First-principles data

r2SCAN+SOC gives tetragonal WMo4Si3 in No. 140 an electronic DOS in a window of about ±0.4 eV centered on the Fermi energy of 0.617 states/eV per atom.
HSEsol gives Pb_Bi in orthorhombic Cu4Sn3Bi in No. 25 (sublattice concentration 1/4) an electronic DOS in a window of about ±0.4 eV centered on the Fermi energy of 0.296 states/eV per atom.